{"formula": "Cs3H2F", "sg": "Cmmm, No. 65", "xc": "SevenNet-0 (machine-learned potential)", "atomic volume [A^3/atom]": 32.0}
{"formula": "C4O2Se4", "sg": "P2_1/c, No. 14", "case": "+0.75% biaxial strain in the (010) plane", "xc": "DD-RSH-CAM", "calculated Eg [eV]": 4.68}